Computed values

r2SCAN meta-GGA predicts that trigonal La3ZnGa2 (P-3m1, #164) has a ΔE_f of -0.53 eV atom⁻¹. r2SCAN meta-GGA gives rhombohedral K2Ti(IO3)6 (R-3, #148) a CBM effective mass of 3.70 m0. r²SCAN with spin–orbit coupling gives monoclinic AgCdBr3 (P21/m, #11) a spin splitting of the valence band of 0.00 meV, a coefficient α of the SOC-induced valence-band spin splitting of 0.00 eV Å, a spin splitting of the conduction band of 0.00 meV and a conduction band spin splitting parameter α_c of 0.00 eV Å. HSE06 hybrid DFT gives rhombohedral Li8PoO6 (R-3, #148) a computed E_g^dir of 4.46 eV, a computed band-gap energy (incl. SOC) of 3.56 eV and a computed minimum vertical band gap in the presence of SOC of 3.71 eV. r2SCAN meta-GGA gives tetragonal Y2In9Sn (P4/mmm, #123) a 450 nm reflectance of 73 %, a 550 nm reflectance of 80 %, a 633 nm reflectance of 80 % and a 650 nm reflectance of 80 %. r²SCAN+rVV10 predicts that orthorhombic Ba(H2S)(SH)2 (Pmc21, #26) has a main component V_zz of the EFG tensor at Ba of 6.06 ×10²¹ V/m², an asymmetry parameter of the electric field gradient at Ba of 0.76, an abs(C_Q) for Ba of 34.6 MHz and a highest Ba NQR frequency of 18.9 MHz. r2SCAN meta-GGA gives monoclinic AgIrF5 (C2/c, #15) a pressure derivative of the band gap of -45.1 meV/GPa, a computed dE_g/d ln V of 1.15 eV, a computed slope of the minimum direct gap vs. ln(V/V_0) of 1.02 eV, a d ln M/d ln V of 0.45 and a bulk modulus B of 25.4 GPa. r2SCAN meta-GGA predicts that La3Rh8Pd (R-3m) has an occupation n_4d per Pd atom of 9.2 and a centroid of the occupied Pd 4d PDOS (E_F = 0) of -3.11 eV. HSE06 hybrid DFT predicts that monoclinic Bi2FeF8 (C2/m, #12) has a computed E_g^dir of 3.35 eV and a computed band-gap energy (incl. SOC) of 2.70 eV. r2SCAN meta-GGA predicts that tetragonal YScAgAu (P4mm, #99) has a bare intraband plasma frequency ħω_p of 4.69 eV, a minimum unscreened ħω_p over polarizations of 3.74 eV, a lowest volume plasmon energy E_p of 11.42 eV, a quasi-static Q_LSPR (−ε_1/ε_2) at 633 nm of 0.55, an opaque-surface solar absorptance α_sol of 40 % and a visible light transmittance of a 10 nm film of 53 %. r2SCAN meta-GGA predicts that tetragonal TlAgHgF6 (P42nm, #102) has an interband absorption onset energy of 3.31 eV, an opaque-surface solar absorptance α_sol of 91 %, a visible light transmittance of a 10 nm film of 90 %, a hyperbolic window width of 0.00 eV and an absorptive part ε_2 of the interband dielectric function averaged from 800 to 2500 nm of 0.64. r²SCAN+U+rVV10 gives rhombohedral Li2MnSnBr6 (R3, #146) a density of states effective mass for electrons of 6.3 m0, an effective conduction band density of states (300 K) of 4e+20 cm^-3, an energy distance to the next-lowest conduction band with the same spin orientation of 0.06 eV, an effective mass of holes of 1.8 m0, a density of states effective mass of holes of 1.8 m0 and a VB effective density of states at room temperature of 6.2e+19 cm^-3. r²SCAN+U gives orthorhombic NiCo2O4 (Imma, #74) an average atomic basin volume of nickel from Bader analysis of 10.4 Å3, an average atomic basin volume of cobalt from Bader analysis of 7.2 Å3 and an average atomic basin volume of oxygen from Bader analysis of 10.2 Å3. r2SCAN meta-GGA predicts that orthorhombic Ca2NiSn6 (Amm2, #38) has a bare intraband plasma frequency ħω_p of 4.59 eV, a minimum unscreened ħω_p over polarizations of 2.24 eV, a lowest volume plasmon energy E_p of 13.40 eV, a quasi-static Q_LSPR (−ε_1/ε_2) at 633 nm of 0.11, an opaque-surface solar absorptance α_sol of 38 % and a visible light transmittance of a 10 nm film of 24 %. r²SCAN+U predicts that trigonal Ba3YFe2O9 (P3m1, #156) has an occupation n_5p per Ba atom of 5.9, a Ba 5p-band center vs. VBM (occupied states) of -11.38 eV, an occupation n_4d per Y atom of 1.4, an Y 4d-band center vs. VBM (occupied states) of -3.25 eV, an occupation n_3d per Fe atom of 5.6 and a Fe 3d-band center vs. VBM (occupied states) of -5.85 eV. r²SCAN+rVV10 gives monoclinic Cs2Sc2ZrTe6 (C2/m, #12) an E above hull of 0.0 meV per atom, a cohesion energy of 4.19 eV atom⁻¹, a crystallographic density D_x of 4.89 g cm⁻³ and a formation energy per atom including spin-orbit coupling of -1.370 eV atom⁻¹.